| Crystal | System | Method | Remark | Shortest N–Ir bond length between adsorbate and surface [angstrom] | Intramolecular N–H bond length of the adsorbed species [angstrom] |
|---|---|---|---|---|---|
| NH2 on CO/Ir(111) at a precoverage of 7.8 CO/nm² | 1.03 nm² cell | rev-vdW-DF2 | the layer rearranges into a higher form than its reference, and a lower one may exist | 2.11 | 1.03 |